Computed values

1. outward migration of atomic hydrogen at the scandium-terminated (010) surface of ScSi, axes c < a < b, 1.7 H atoms/nm², from its most stable site 2.15 to 4.3 Å deep to that up to 2.15 Å deep, no tunneling: BEEF-vdW + harmonic transition-state theory on rescaled rev-vdW-DF2 geometries and vibrations (remark: not checked against measurements; run without spin, though it may be magnetic) log₁₀[k(200 °C)/s⁻¹] 3.1, log₁₀[k(300 °C)/s⁻¹] 4.8, log₁₀[k(400 °C)/s⁻¹] 6.0